{"compound": "β-Si3N4(0001) with 6.0 NH2 and 6.0 NH per nm²", "system": "reaction N-W(NtBu)2(NMe2)* + NH3 → N-W(NtBu)2(NH2)* + HNMe2 (co-reactant's ligand exchange; following N-H* + W(NtBu)2(NMe2)2 → N-W(NtBu)2(NMe2)* + HNMe2; the grafted W is bonded to one NH of the surface), 1.50 nm² cell", "method": "transition-state theory on r2SCAN+rVV10", "remark": "this method missed its lab check on barriers", "base-10 logarithm of the rate constant (s⁻¹) at 300 °C, with the adsorbed state as the initial state": 4.3, "base-10 logarithm of the rate constant (s⁻¹) at 400 °C, with the adsorbed state as the initial state": 5.6}
{"compound": "otherwise hydrogen-covered silicon (110) surface", "system": "reaction Ge2H5* → GeH* + GeH4(g) (elimination from an adsorbed fragment; the group's GeH3 leaves with one of its own H atoms) at two bonded surface atoms (Si-Ge2H5 and Si-H), 1.25 nm² cell", "method": "transition-state theory on RPBE//r2SCAN+rVV10", "remark": "not checked against measurements; the products lie above the transition state", "common logarithm of the reaction rate constant over the barrier (s⁻¹) at T = 400 °C": 2.6, "common logarithm of the reaction rate constant over the barrier (s⁻¹) at T = 600 °C": 5.0, "common logarithm of the reaction rate constant over the barrier (s⁻¹) at T = 800 °C": 6.6, "common logarithm of the reaction rate constant over the barrier (s⁻¹) at T = 1000 °C": 7.6}
{"compound": "hydroxylated (101) surface of α-cristobalite SiO2, 4.9 OH nm⁻², all single silanols", "system": "reaction O-H* + SiMe2(NMe2)2 → O-SiMe(NMe2)2* + CH4 (first ligand exchange), 1.63 nm² cell", "method": "transition-state theory on HSE06-D3(BJ)//r2SCAN+rVV10", "remark": "r2SCAN+rVV10 missed its lab check on barriers", "base-10 logarithm of the rate constant (s⁻¹) at 100 °C, with the adsorbed state as the initial state": -15.5, "base-10 logarithm of the rate constant (s⁻¹) at 200 °C, with the adsorbed state as the initial state": -9.5, "base-10 logarithm of the rate constant (s⁻¹) at 300 °C, with the adsorbed state as the initial state": -5.5, "base-10 logarithm of the rate constant (s⁻¹) at 400 °C, with the adsorbed state as the initial state": -2.8}
{"compound": "otherwise clean Ge(001)-2×1, strained by +1.5% in its plane", "system": "reaction SiH2* → SiH* + H* (decomposition of an adsorbed fragment; the group's H moves to a surface Ge atom that is two bonds from its site) bridging the two atoms of one dimer (Ge and Ge), 2.64 nm² cell", "method": "transition-state theory on rev-vdW-DF2//r2SCAN+rVV10", "remark": "r2SCAN+rVV10 missed its lab check on barriers", "common logarithm of the reaction rate constant over the barrier (s⁻¹) at T = 300 °C": 3.3, "common logarithm of the reaction rate constant over the barrier (s⁻¹) at T = 400 °C": 4.8, "common logarithm of the reaction rate constant over the barrier (s⁻¹) at T = 500 °C": 5.8}